First-principles data

Q: What does r2SCAN meta-GGA give for MgRh31 in No. 221?
A: The formation energy is -0.03 eV per atom.